First-principles data

Calculations on Nb6PtAl in Pm-3 with PET-OMat-S (machine-learned potential) yield a Poisson's ratio (Hill) of 0.333, an isotropic aggregate V_P of 5.139 km s⁻¹, a S-wave velocity of the polycrystalline material of 2.572 km s⁻¹ and a Debye temperature derived from elastic moduli of 329.8 K.

Calculations on Pb2CrReO6 in Fm-3m with MACE-MPA-0 (machine-learned potential) yield a Poisson's ratio (Hill) of 0.322, an isotropic aggregate V_P of 4.637 km s⁻¹, a S-wave velocity of the polycrystalline material of 2.378 km s⁻¹ and a Debye temperature derived from elastic moduli of 337.9 K.

With DFT (PBEsol), we obtain for Zn₂Ti₃N in P4₁32 a Poisson's ratio (Hill) of 0.244, an isotropic aggregate V_P of 6.974 km s⁻¹, a S-wave velocity of the polycrystalline material of 4.057 km s⁻¹ and a Debye temperature derived from elastic moduli of 571.8 K.

Calculations on Am₂AsP in P4/mmm with DFT (PBEsol) yield a Poisson's ratio (Hill) of 0.247, an isotropic aggregate V_P of 3.692 km s⁻¹, a S-wave velocity of the polycrystalline material of 2.139 km s⁻¹ and a Debye temperature derived from elastic moduli of 246.9 K.

Calculations on Co6BSnPb in F-43m with DFT (PBEsol) yield a Poisson's ratio (Hill) of 0.302, an isotropic aggregate V_P of 5.406 km s⁻¹, a S-wave velocity of the polycrystalline material of 2.878 km s⁻¹ and a Debye temperature derived from elastic moduli of 420.6 K.

Calculations on Mo₅Ta₃ in Im-3m with DFT (r2SCAN) yield a Poisson's ratio (Hill) of 0.327, an isotropic aggregate V_P of 5.410 km s⁻¹, a S-wave velocity of the polycrystalline material of 2.741 km s⁻¹ and a Debye temperature derived from elastic moduli of 360.2 K.

With DFT (PBEsol), we obtain for Ni₃Pd₂Mn₂Fe in P2/m (remark: not the ground state) a Poisson's ratio (Hill) of 0.309, an isotropic aggregate V_P of 5.548 km s⁻¹, a S-wave velocity of the polycrystalline material of 2.915 km s⁻¹ and a Debye temperature derived from elastic moduli of 419.2 K.

When CoSi2 (Fm-3m) is measured, the Debye temperature is 520 K (calorimetric, low-temperature specific heat). Calculations on fluorite-type CoSi₂ in Fm-3m with DFT-LDA yield a Poisson's ratio (Hill) of 0.316, an isotropic aggregate V_P of 7.801 km s⁻¹, a S-wave velocity of the polycrystalline material of 4.050 km s⁻¹ and a Debye temperature derived from elastic moduli of 584.5 K.

Calculations on Y₃GeC in Pm-3m with DFT (r2SCAN) yield a Poisson's ratio (Hill) of 0.195, an isotropic aggregate V_P of 5.813 km s⁻¹, a S-wave velocity of the polycrystalline material of 3.578 km s⁻¹ and a Debye temperature derived from elastic moduli of 417.9 K.

With DFT (r2SCAN), we obtain for Mn2Al5Ga in Cmmm a Poisson's ratio (Hill) of 0.209, an isotropic aggregate V_P of 6.747 km s⁻¹, a S-wave velocity of the polycrystalline material of 4.094 km s⁻¹ and a Debye temperature derived from elastic moduli of 559.1 K.

With DFT (r2SCAN), we obtain for SnZr₃ in Pm-3m a Poisson's ratio (Hill) of 0.324, an isotropic aggregate V_P of 4.696 km s⁻¹, a S-wave velocity of the polycrystalline material of 2.398 km s⁻¹ and a Debye temperature derived from elastic moduli of 284.2 K.

Calculations on SnCoFeCuGe in Pmma with DFT (PBEsol) yield a Poisson's ratio (Hill) of 0.278, an isotropic aggregate V_P of 5.445 km s⁻¹, a S-wave velocity of the polycrystalline material of 3.018 km s⁻¹ and a Debye temperature derived from elastic moduli of 417.6 K.

Calculations on Cu3Au-type Pt₃Zn with DFT (PBEsol) yield a Poisson's ratio (Hill) of 0.345, an isotropic aggregate V_P of 4.403 km s⁻¹, a S-wave velocity of the polycrystalline material of 2.139 km s⁻¹ and a Debye temperature derived from elastic moduli of 293.1 K.

Calculations on ZnNiY₂ in Fm-3m with HSEsol yield a Poisson's ratio (Hill) of 0.308.

Calculations on BaSr3Pd in Pm-3m with hybrid DFT (HSE06) yield a Poisson's ratio (Hill) of 0.258.

Calculations on IrRhZnIn in P-43m with DFT (PBEsol) yield a Poisson's ratio (Hill) of 0.320, an isotropic aggregate V_P of 4.848 km s⁻¹, a S-wave velocity of the polycrystalline material of 2.492 km s⁻¹ and a Debye temperature derived from elastic moduli of 338.4 K.

With PET-OMat-S (machine-learned potential), we obtain for Sr2UNiO6 in Fm-3m a Poisson's ratio (Hill) of 0.314, an isotropic aggregate V_P of 5.235 km s⁻¹, a S-wave velocity of the polycrystalline material of 2.726 km s⁻¹ and a Debye temperature derived from elastic moduli of 375.9 K.

Calculations on cubic double perovskite MoNiSr₂O₆ with DFT (PBEsol) yield a Poisson's ratio (Hill) of 0.291, an isotropic aggregate V_P of 6.648 km s⁻¹, a S-wave velocity of the polycrystalline material of 3.612 km s⁻¹ and a Debye temperature derived from elastic moduli of 525.1 K.

Experimentally, Ta (Im-3m) has a Poisson's ratio of 0.35 (annealed), a longitudinal speed of sound of 4162 m/s (isotropic, derived from tabulated elastic moduli), a transverse speed of sound of 2090 m/s, or 2.09 km/s (isotropic, derived from tabulated elastic moduli) and a Debye temperature of 240 K (low-temperature value). With optB88-vdW, we obtain for Ta in Im-3m a Poisson's ratio (Hill) of 0.368, an isotropic aggregate V_P of 4.068 km s⁻¹, a S-wave velocity of the polycrystalline material of 1.861 km s⁻¹ and a Debye temperature derived from elastic moduli of 237.4 K.

With DFT (PBEsol), we obtain for SnFeMnTa in F-43m a Poisson's ratio (Hill) of 0.271, an isotropic aggregate V_P of 5.689 km s⁻¹, a S-wave velocity of the polycrystalline material of 3.187 km s⁻¹ and a Debye temperature derived from elastic moduli of 438.8 K.

With DFT (PBEsol), we obtain for GaAuZr in F-43m a Poisson's ratio (Hill) of 0.322, an isotropic aggregate V_P of 4.511 km s⁻¹, a S-wave velocity of the polycrystalline material of 2.311 km s⁻¹ and a Debye temperature derived from elastic moduli of 283.5 K.

With DFT (PBEsol), we obtain for Ga₅Sc₃N₈ in I-4m2 a Poisson's ratio (Hill) of 0.336, an isotropic aggregate V_P of 7.052 km s⁻¹, a S-wave velocity of the polycrystalline material of 3.503 km s⁻¹ and a Debye temperature derived from elastic moduli of 505.1 K.

Calculations on Zn₂Ni₆C in Fm-3m with DFT (PBEsol) yield a Poisson's ratio (Hill) of 0.319, an isotropic aggregate V_P of 6.116 km s⁻¹, a S-wave velocity of the polycrystalline material of 3.155 km s⁻¹ and a Debye temperature derived from elastic moduli of 482.0 K.

Calculations on InBiF₆ in R-3 with DFT (PBEsol) (remark: doubtful) yield a Poisson's ratio (Hill) of -0.016.